| compound | case | method | remark | result |
|---|---|---|---|---|
| bare CoSi2(111), ending in a Si-Co-Si trilayer | Cl atom (in Cl3Mo; bonded to Mo, and to Si of the surface; one of 3 alike) of reacted MoCl5 (split into Cl3Mo (on Co and Si), Cl (on Co and Si) and Cl (on Si)), coverage 0.91 per nm² | r²SCAN on r²SCAN+rVV10 geometries | other products may be lower | Bader charge of Cl (ground state) -0.68 e; Bader charge of Cl (with the core hole, counting its charge) -0.07 e; adsorbate's gain of Bader electrons with the core hole (which overstates the charge transfer) 0.60; range of the initial-state Cl 2p3/2 shifts over the like atoms (highest less lowest) 0.10 eV |
| orthorhombic Pca2₁ HfO2 | film orientation (001), biaxial strain 0%, switching mode uniform, path with polar and spacer layers exchanged | LDA | not checked against measurements | switching barrier 83.2 meV per formula unit; spontaneous polarization (half the charge switched along c) 56.8 μC/cm² |